Calculated properties

Calculations on TiSi3O8 in #12 with PBE yield a minimum distance from Ti to its nearest neighbors of 1.921 angstrom and a longest center-to-vertex distance in the Ti coordination polyhedron of 1.984 angstrom.